First-principles data

| crystal | space group | system | theory | remark | result |
|---|---|---|---|---|---|
| Si(100)-(2×1) with every dimer capped by one OH and one H, the OH groups aligned on one side of the row | - | F atom (in F2Si; bonded to Si; one of 2 alike) of reacted SiF2 (turned into F2HOSi (with OH from the slab, on Si)), coverage 0.85 per nm² | HSE06 ΔSCF on r²SCAN+rVV10 geometries | its lab check passed, but had no case like this; the surface is metastable, as it has a lower form; other products may be lower | F 1s BE (vs. E_vac of the adsorbate-free surface, one-point calibration to experiment) 690.70 eV |
| product complex of the gas-phase protolysis WH2Cp2 + HBr → WH2CpBr + CpH | - | singlet | ωB97X-D3(BJ) | - | distance between the W and C atoms whose bond is broken in the reaction 2.21 Å; W–C Mayer BO (bond cleaved in the reaction) 2.46; distance between the H and Br atoms whose bond is broken in the reaction 4.42 Å; H–Br Mayer BO (bond cleaved in the reaction) 0.00; W-Br bond distance (bond that forms during the reaction) 2.61 Å; W–Br Mayer BO (bond made in the reaction) 0.85 |
| zinc-blende InP | F-43m | Be on In's site next to P on In's site, charge -1, Cs symmetry, local vibrational mode: the 2nd highest of 13 found about its light atoms | DFT-r2SCAN | further local modes may be missing; the cell may be too small | kinetic energy distribution (KED) fraction for the Be atom in the defect 0.81; kinetic energy fraction of the mode localized on the larger contributor of the 2 P neighbors at 2.24 Å from the defect Be 0.08; kinetic energy fraction of the mode localized on the larger contributor of the 2 P neighbors at 2.26 Å from the defect Be 0.04; fraction of the mode's kinetic energy on a P atom 2.26 Å from the defect's Be atom (smaller fraction of 2 such atoms) 0.03; fraction of the mode's kinetic energy on a P atom 2.24 Å from the defect's Be atom (smaller fraction of 2 such atoms) 0.03; vibration angle of the defect's Be atom from a ⟨100⟩ direction 13 degrees |
| a-Ti45Si30O25 | - | melt-quenched | DFT-PBEsol | a learned potential made the glass | mass density 4.24 g/cm^3 |
| Cu2O | Pn-3m | N on O's site, net spin 2 μB at charge +1 and 1 μB at charge 0 | DD-r²SCAN | - | mass-weighted atomic displacement between the relaxed +1 and 0 charge states 2.35 amu^½ Å; largest atom displacement on changing charge state, +1/0 0.12 Å |
| β-Ga2O3 | C2/m | Mg on Ga's site next to N on O's site, charge +3, spin 1/2, on the O site with 3 Ga at a mean 1.91 Å and the Ga site with 6 O at a mean 2.00 Å, about C1 symmetry, nucleus: Mg with 5 O at 1.93 to 2.17 Å, part of the defect, 2.62 Å from the atom with the most spin | DFT-HSE06 | the isotropic part lacks core polarization | isotropic part of the ²⁵Mg hyperfine tensor 0.60 MHz; axial component b of the ²⁵Mg hyperfine tensor (A∥ = A_iso + 2b) 0.17 MHz |
| the reaction Sc(cyclo[CCHCHCHCH])Cp2* → ScCp2* + cyclo[CCHCHCHCH]* on Sc/Si-terminated ScSi(010) (axes c < a < b) | - | - | harmonic transition-state theory on r²SCAN+rVV10//rev-vdW-DF2 | the same calculation in rev-vdW-DF2 missed its lab check on barriers; an adsorbate's ring lies on the surface, and has nearly left its metal; the saddle has no imaginary mode on a rigid slab; the barrier may be too low, as DFT didn't follow the whole path | log10 of the forward rate constant in s⁻¹ at 200 °C 2.8; log10 of the forward rate constant in s⁻¹ at 300 °C 4.6; log10 of the forward rate constant in s⁻¹ at 400 °C 5.9 |
| quartz (SiO2) | P3_221, trigonal | Bi_Si, charge 0, spin 1/2, about C1 symmetry, nucleus: O with 1 Si at 1.62 Å and 1 Bi at 2.07 Å, 3.94 Å from the atom with the most spin | DD-PBE0 on HSE06 geometries | - | ¹⁷O isotropic hyperfine coupling constant -98.9 MHz; anisotropic ¹⁷O hyperfine coupling constant b (A∥ = a + 2b) -44.5 MHz; ¹⁷O quadrupole coupling constant -6.04 MHz; atomic spin population (Voronoi partitioning) 0.250 electrons |
| freestanding (100)-oriented nonpolar Pbcn ZrO2 thin film with a thickness of 6 cation layers | - | indexed on a 5.0 × 5.6 × 5.2 Å cell, with 1 × (O replaced by 2 F) on each face per 29 Å² cell | one-shot HSE06 on r²SCAN+rVV10 orbitals and geometries | not checked against measurements; the Pbcn crystal isn't quite a minimum; the bare film is only metastable | E_sub per substitution of 2 F for one O on the pristine slab, using HF and producing H2O (negative when energetically favoured) -2.880 eV; change in ionization potential relative to the bare film (from the bulk VBM, averaged over both surfaces) 1.13 eV |
| amorphous In-Ga-Zn-O (In:Ga:Zn = 5:1:6) | - | Zn atom (with a share of the trapped electrons; neighbours O at 1.99, 2.06 and 2.17 Å; nearest metal Zn at 2.43 Å; 1.6 Å from the defect) at an O vacancy with one H 2.4 Å away (charge -1; as H on metal; the missing O was bonded to 1 In and 2 Zn; the metals nearest to the vacant site are Zn at 1.5 Å, Zn at 1.6 Å, In at 2.4 Å, Zn at 2.8 Å and Zn at 2.9 Å) | DFT-r2SCAN | not checked against measurements; a learned potential made the glass; it may ionize in a larger cell; metals trap two of the electrons, and in HSE06 such forms are almost never as stable as charge +1; without the cell's charged background, about 0.2 eV higher per unit of positive charge; with the core hole its sign may differ | Zn 1s XPS binding energy shift (initial-state approximation) referenced to the mean of all Zn sites in the defect-free film 0.49 eV; Zn 1s binding energy shift in the initial-state approximation, relative to the same atom without the defect 0.72 eV |
| amorphous In-Ga-Zn-O (In:Ga:Zn = 4:1:1) | - | In atom (neighbours O at 2.09, 2.13, 2.15, 2.20 and 2.26 Å; nearest metal Zn at 3.15 Å; 2.28 Å from the defect) at an O vacancy with one H 2.9 Å away (charge 0; as H on metal; the missing O was bonded to 3 In and 1 Zn; the metals nearest to the vacant site are In at 2.1 Å, In at 2.2 Å, Zn at 2.3 Å, In at 2.3 Å and In at 3.6 Å) | DFT-r2SCAN | not checked against measurements; a learned potential made the glass; it may ionize in a larger cell; this method's Ga and In couplings were 30 to 70% too small in two measured radicals; the isotropic part lacks core polarization; this form is never the stable one in HSE06 | ¹¹⁵In hyperfine tensor average (Axx + Ayy + Azz)/3 225 MHz; smallest-magnitude eigenvalue of the In-115 hyperfine matrix 221 MHz; ¹¹⁵In A-tensor principal value (middle by absolute value) 221 MHz; A_max(¹¹⁵In) (hyperfine principal value of largest magnitude) 233 MHz |
| MoI3–I bond-breaking step MoI4* → MoI3* + I* on Si-terminated t-MoSi2(112) with 4.0 N(CH3)2 nm⁻² preadsorbed | - | 1.24 nm² cell | r²SCAN+rVV10//rev-vdW-DF2 | the same calculation in rev-vdW-DF2 missed its lab check on clean surfaces' barriers; it may split as it lands; the saddle has no imaginary mode on a rigid slab; the layer rearranges into a higher form than its reference, and a lower one may exist | ETS − EIS, with the adsorbed reactant as initial state 0.59 eV |